First-principles data

| Compound | Theory | Remark | Result |
|---|---|---|---|
| B0.6Lu0.4O1.5/GaN insulator-semiconductor interface | r2SCAN with hybrid band edges | a learned potential made the glass; this method failed a lab check: barrier for electrons | electron tunneling barrier 3.195 eV |
| Im-3m Ra(111) on C2/c SrSiO3(10-1) | r2SCAN+rVV10 with HSE06 band edges | this method failed a lab check: a barrier's change between two metals on one substrate | Schottky barrier Φn 0.67 eV; Schottky barrier Φp 5.79 eV |
| film of CsCl-type YbIn(110) on cubic Mg2Ge(110) | r2SCAN+rVV10 | - | shortest nearest-neighbor distance across the interface 2.86 Å; interface dipole barrier -0.02 eV |
| Ti0.6Ta0.4O1.89N0.21/GaN insulator-semiconductor interface | DFT-r2SCAN | a learned potential made the glass | insulator density 4.988 g cm⁻³; high-frequency dielectric constant of the insulator 4.673 |